DFT results

## scandium-doped wurtzite AlN, 33.3% of cation sites, column-ordered along the c direction, unstressed, Al32Sc16N48 simulation cell, collective (uniform) polarization switching through a layered hexagonal intermediate structure
DFT (LDA) results
spontaneous polarisation along c, taken as half the switched charge: 109.7 μC/cm2

## CoF2 adsorbed on the Co(0001) surface
RPBE//rev-vdW-DF2 results
remark: the same calculation in rev-vdW-DF2 missed its lab check on binding energies
ΔG of adsorption at 200 °C and a pressure of 10 Pa, harmonic adsorbate model: -0.43 eV
ΔG of adsorption at 300 °C and a pressure of 10 Pa, harmonic adsorbate model: -0.17 eV
ΔG of adsorption at 400 °C and a pressure of 10 Pa, harmonic adsorbate model: 0.09 eV

## polar Pca2₁ Hf0.5Zr0.5O2 containing Sc on 6.25% of cation sites together with compensating O-site vacancies on 1.56% of O sites, (111) film, equibiaxial strain 0%, one SQS realization (Hf15Zr15Sc2O63), lowest unconstrained path found for polarization switching in 32 f.u.
DFT (LDA) results
remark: not checked against measurements; its saddle is one of uniform reversal
ΔE_sw (switching barrier): 38.7 meV per formula unit

## wurtzite GaN with La on 16.7% of the cation sites, (0001) film at +3% biaxial strain, one quasi-random Ga40La8N48 cell
DFT-PBEsol results
remark: not checked against measurements
k_t²: 5.0 %

## baddeleyite-type hafnium(IV) oxide, Os incorporated on the Hf sublattice, overall spin moment 2 μB when the defect charge is 0, 1 μB when it is -1
DFT (r2SCAN) results
remark: this method missed its lab check
trap level E_t − E_v (−/0): 2.86 eV
trap depth E_c − E_t (−/0): 1.72 eV

## reaction cyclo[CH(SiH)CHCHCHCH]* → (Cp)* + SiH* on Sc/Si-terminated ScSi(010) (axes c < a < b)
r2SCAN+rVV10//rev-vdW-DF2 results
remark: not checked against measurements; the program warned about an electronic state
reaction energy at infinite separation of the adsorbed species: -1.44 eV

## the gas-phase dissociation IrBr3⁺ → IrBr2⁺ + Br
ωB97M-V//ωB97X-D3(BJ) results
remark: not checked against measurements; a ground state's spin is unsure
ΔE_diss(0 K): 2.30 eV

## H interstitial in amorphous In-Ga-Zn-O (In:Ga:Zn = 1:2:1), charge state -1, H forms a hydroxyl on an O with one Ga (1.85 Å) and two Zn neighbours (2.10, 2.23 Å), nearest other O 1.51 Å from H
DFT (r2SCAN) results
remark: a learned potential made the glass; this method's wavenumbers just missed their lab check
harmonic O–H bond-stretching wavenumber: 2681 cm-1
R_O-H: 1.017 Å
Bader charge of H: 0.62 e

## amorphous SiOCN with 11% H and one added Cu atom, -1 charge state, Fermi level at the middle of the gap, averaged over supercells using the most stable site in each
PBEsol on r2SCAN geometries results
remark: not checked against measurements; the glass is a bond-switching model
E_sol vs. bulk Cu: 2.37 eV
solution energy relative to a free Cu atom: -1.71 eV

## polar Pca2₁ ZrO2 containing Be on 3.12% of cation sites together with compensating O-site vacancies on 1.56% of O sites, coherently strained (001) film, +2% biaxial, disorder represented by one Zr31BeO63 quasirandom cell, single ferroelectric domain, 1-axis long, 3-axis parallel to the fluorite-referenced polarization
DFT-PBEsol results
remark: not checked against measurements
e33 piezoelectric coefficient: -2.51 C/m2
e31 piezoelectric coefficient: -2.78 C/m2
e32 piezoelectric coefficient: -2.20 C/m2
e15 piezoelectric coefficient: -0.28 C/m2
e24 piezoelectric coefficient: 0.55 C/m2

## zinc monoxide, C incorporated on the O sublattice, charge +1, spin 3/2, about C3v symmetry, nucleus: O with 4 Zn at 1.93 to 2.00 Å, 3.22 Å from the atom with the most spin, mean of 9 alike
PBEsol on HSE06 geometries results
remark: this charge is never the stable one
isotropic ¹⁷O HFCC: -2.92 MHz
axial component of the ¹⁷O hyperfine tensor, (A∥ − A_iso)/2: -2.99 MHz
¹⁷O C_Q: -0.61 MHz
local spin population from Voronoi analysis: 0.051 electrons

## Zn-site-doped ZnO (P63mc, [B]/([B]+[Zn]) = 2.78%, N_B = 1.2×10²¹ cm⁻³), periodic neutral impurities, r2SCAN lattice of the undoped host, spin-orbit coupling neglected
HSE06 on r2SCAN geometries results
remark: this method missed its lab check
conductivity effective mass along c (pristine host, rigid-band model, same electron density): 0.435 m_e
conductivity effective mass perpendicular to c (pristine host, rigid-band model, same electron density): 0.453 m_e

## RuO4 adsorption complex on clean W(110), molecular adsorbate, areal density 0.88 nm⁻²
rev-vdW-DF2 results
remark: the same calculation in r2SCAN+rVV10 missed its lab check; partly dissociated, with a bond stretched by over 18%; at best metastable, as a reacted form is lower in r2SCAN+rVV10
E_ads (negative for stable adsorption): -7.29 eV

## Al2O3/Si(001) interface, O atom (bonded to 1 Si at 1.61 Å and 1 Al at 1.74 Å with an angle of 168°; 3.3 Å from the defect's centre; 1.2 Å into the amorphous Al2O3 from the interface) at a Si dangling bond (backed by three Si) (charge 0; spin moment 1 μB; 0.6 Å into the Si from the interface) in a stack
HSE06 ΔSCF results
remark: atoms' shifts narrowly missed their lab check; one small model of the interface; the mean of any spin-split line
ΔBE(O 1s) vs. the interior mean of defect-free amorphous Al2O3: -1.07 eV

## amorphous InGaZnO_x (In/Ga/Zn molar ratio 2/2/1), Ga atom (bonded to 5 O at 1.86 to 2.06 Å) (the 2nd highest in coupling of 3 such), defect-free quenched configuration #5
r2SCAN with semicore states results
remark: such values missed their lab check; a learned potential made the glass
⁷¹Ga quadrupole coupling C_Q (eQV_zz/h): -13.7 MHz

## reaction TaH3Cp2* → TaH3(Cp)* + (Cp)* on Si-terminated TaSi2(10-12)
r2SCAN+rVV10//rev-vdW-DF2 results
remark: this method puts whole depositions too far uphill; the surface itself rearranges
reaction energy at infinite separation of the adsorbed species: -1.23 eV

## CuCa (space group P21/m), r²SCAN meta-GGA geometry, axes labelled c, a, b from longest to shortest
PBEsol + Boltzmann transport with a constant relaxation time results
remark: the same calculation in r2SCAN missed its lab check on Hall coefficients for a constant mean free path; so anisotropic that a polycrystal's value can lie far from the mean
ordinary Hall coefficient R_0 in the weak-field limit at 295 K, averaged over directions (negative for electron-like carriers): -2.23 ×10⁻¹⁰ m³/C

## GaN (wurtzite), Nd content 25% of cation sites, unstressed single-domain crystal, disorder represented by a single Ga36Nd12N48 quasirandom cell
hybrid DFT (HSE06) results
remark: not checked against measurements
e33 piezoelectric coefficient: 1.18 C/m2
e31 piezoelectric coefficient: -0.61 C/m2
e15 piezoelectric coefficient: -0.39 C/m2
effective thin-film piezoelectric coefficient e31,f: -1.10 C/m2

## H-capped Si(111) (one H per first-layer Si) functionalized with 5.2 F per nm² by displacement of H, recoil ejection of SiF from the surface, COM kick to SiF along the outward normal, E_recoil = 7.459 eV, 3 Si-Si bonds to slab, group's Si at depth 1.62 Å from topmost atom, A_cell = 1.15 nm², T = 0 K, one run
r2SCAN molecular dynamics results
normal kinetic energy of SiF at 146.8 fs: 0.30 eV

## β-Ga2O3 (space group C2/m), Cr on Ga's site, charge +1, spin 1, on the Ga site with 6 O at a mean 2.00 Å, about Cs symmetry, nucleus: Ga with 4 O at 1.83 to 1.86 Å, 3.33 Å from the atom with the most spin, mean of 2 alike
r2SCAN on HSE06 geometries results
e²qQ/h for ⁶⁹Ga: 16.6 MHz
local spin population from Voronoi analysis: 0.005 electrons

## clean Ge(100)-p(2×2) surface with asymmetric dimers, C atom (in C2H6Ga; bonded to 3 H and Ga; one of 2 alike) of reacted GaMe3 (split into C2H6Ga (on Ge) and CH3 (on Ge)), coverage = 0.78/nm2
r2SCAN ΔSCF on r2SCAN+rVV10 geometries results
remark: not checked against measurements; other products may be lower
C 1s core-level shift (CLS) referenced to C with 3 H and one Ga as bonded neighbors in the free TMGa molecule: -0.92 eV
initial-state part of the C 1s shift (relative to C bonded to 3 H and Ga in gaseous GaMe3): 0.88 eV
final-state (screening) part of the C 1s shift (relative to C bonded to 3 H and Ga in gaseous GaMe3): -1.80 eV

## otherwise H-covered 4H-SiC(0001) with bilayer steps, reaction NH3(g) → NH2* + H* (dissociative adsorption; NH2 goes to the Si atom and H to the C atom) at an atom of a step's edge and the lower terrace's nearest (bare C and bare Si), 2.62 nm² cell
r2SCAN+rVV10 results
remark: not checked against measurements
adsorption energy before reaction (negative if bound): -0.27 eV
product energy referenced to the separated reactants: -4.08 eV

## reaction Cu(C2H5)* + H* → Cu* + C2H6* on Al-terminated θ-CuAl2(001)
rev-vdW-DF2 results
remark: this method missed its lab check; a lower minimum lies just before the saddle
activation barrier with respect to the separately adsorbed reactants: 0.64 eV

## C in place of one Ni atom 0.3 Å below the Ni/Si-terminated NiSi(111) surface, axes b < a < c, C relaxes off the site
rev-vdW-DF2 results
C z-coordinate relative to the top atoms of the clean slab (positive towards vacuum): -0.30 Å
off-site displacement of C: 1.10 Å
d_min(C–Si): 1.87 Å
Bader charge on C: -2.37 e
maximum host-atom displacement: 0.66 Å